Computed values

compound, space group, theory, atomic volume [Å³ per atom]
Mg3N2, P6_3/mmc, r²SCAN, 12.5